crystal	system	theory	remark	result
amorphous SiO2 surface bearing 4.1 OH groups per nm²	reaction O-[C3H9Si]* + ZrCp(NMe2)3 → O-Zr(C5H5)(NMe2)2* + [C3H9Si]NMe2 (ZrCp(NMe2)3 = (cyclopentadienyl)tris(dimethylamido)zirconium) at a full inhibitor layer of (dimethylamino)trimethylsilane (bound by SiMe3(NMe2) + H* → SiC3H9* + C2H7N; 2.8 per nm²), less one molecule per cell,, 1.45 nm² periodic slab model	ωB97M-V//r2SCAN+rVV10	not checked against measurements; a spectator ligand has slipped on or left its metal; one patch of a glass that a learned potential made; the slab has a lower form	reaction energy from the separated reactants to the adsorbed products -0.13 eV
aminated (001) surface of monoclinic HfO2 with bridging NH2 and OH densities of 3.8 and 3.8 nm⁻², respectively	reaction Mo(CO)6 → Mo(CO)5* + CO, 1.06 nm² periodic slab model	rev-vdW-DF2//r2SCAN+rVV10	not checked against measurements; the slab has a lower form	reaction energy from the separated reactants to the adsorbed products 0.40 eV; overall energy change of reaction from isolated reactants to isolated products 0.61 eV; desorption energy of the gaseous by-product 0.21 eV
clean TiN (100) facet	reaction [C6H5N]H* + Mn(iPr-amd)2 → [C6H5N]Mn(iPr-amd)* + HiPr-amd (Mn(iPr-amd)2 = bis(N,N'-diisopropylacetamidinato)manganese) at a full inhibitor layer of aniline (bound by aniline → C6H6N* + ½ H2; 4.5 per nm²), less one molecule per cell,, 1.78 nm² periodic slab model	r2SCAN+rVV10	not checked against measurements; the separated products may be too high	overall energy change of reaction from isolated reactants to isolated products 1.00 eV